DFT results

PBEsol run on monoclinic CoPt2Ni [Cm, #8], Au replacing Ni (site 3 of 3), 1 out of 12 (remark: doubtful: it relaxed to a cell whose proportions differ from the given one's by over 8%) finished: substitution energy E_sub = 0.7 eV
PBEsol run on monoclinic Au3In2Bi2(110) [C2/m, #12], d_slab = 8.1 Å finished: average nearest-neighbor distance = 2.807 Å, extent of the slab's atomic coordinates along the surface normal = 6.528 Å, shortest interatomic contact = 2.791 Å
r2SCAN-L run on hexagonal Ba2AgAuAs2 [P-6m2, #187], neutral Au vacancy, relative to the pure elements, supercell of 24 atoms (remark: doubtful: it includes the strain energy of another functional's geometry) finished: E_form = 0.8 eV
LDA run on tetragonal CoNiCu3Al5 [P4mm, #99] (remark: doubtful: it includes the strain energy of another functional's geometry) finished: heat of formation = -0.4 eV/atom
HSE06 run on rhombohedral PdRhSe3(10-10) [R-3, #148], d_slab = 3.7 Å finished: calculated direct band gap = 0.545 eV
vdW-DF-cx run on cubic ZnTa2N4 [Fd-3m, #227], neutral Zn vacancy, cell size N_atoms = 28 finished: calculated maximum gap around the Fermi energy = 0.347 eV, calculated highest occupied to lowest unoccupied eigenvalue gap = 0.000 eV
HSE06 run on monoclinic YScCO [C2/m, #12] finished: calculated energy band gap = 1.1 eV
PBEsol run on hexagonal KZnSb(11-20) [P-6m2, #187], d_slab = 6.7 Å finished: E_surf = 0.5 J/m^2
HISS run on orthorhombic La4GeTe3 [Cmmm, #65], Se replacing Te (site 2 of 2), 1 out of 12 finished: D(E) averaged from about 0.4 eV below to about 0.4 eV above EF = 0.346 states/eV per atom
r2SCAN run on orthorhombic BeCd4Te5(100) [Imm2, #44], d_slab = 8.9 Å finished: EA = 3.5 eV
vdW-DF3-opt2 run on orthorhombic NbW3Mo2(110) [Imma, #74], d_slab = 8.1 Å finished: D(E) averaged from about 0.2 eV below to about 0.2 eV above EF = 0.800 states/eV per atom
HSE06 run on trigonal ordered HgS0.75Se0.25 [P3m1, #156], neutral antisite S on the Se sublattice (site 2 of 2), cell size N_atoms = 48 finished: calculated highest occupied to lowest unoccupied eigenvalue gap = 0.110 eV
HISS run on trigonal YGaGe(11-20) [P3m1, #156], d_slab = 6.2 Å finished: calculated energy band gap = 0.0 eV
HSE06 run on tetragonal Hf5Rh4Zn [P4/mmm, #123] finished: calculated energy band gap = 0.0 eV
HSE06 run on tetragonal In2GaAs2Sb(100) [I-4m2, #119], d_slab = 6.4 Å finished: EA = 4.4 eV
HSE06 run on orthorhombic ordered Mg0.4Cd0.6Te(100) [Imm2, #44], d_slab = 4.6 Å finished: EA = 3.0 eV